Computed values

Rb2NiF6 (rubidium hexafluoronickelate(IV)) (space group Fm-3m) by r²SCAN → net spin moment 0.00 μB/atom
Mg2ZnO3 (space group I4/mmm) by r²SCAN → density 4.75 g/cm^3, formation energy with respect to competing phases 32 meV/atom, cohesion energy 4.73 eV per atom